* Ge2Sc2Se5 (space group P-3m1), 2D form, 2 layers: r2SCAN calculated energy gap 1.0 eV